With hybrid DFT (HSE06), we obtain for tetragonal Co6ZnGe (space group P4/mmm, tetragonal) (ferromagnetic) a net magnetic moment μ of 1.39 Bohr magnetons per atom.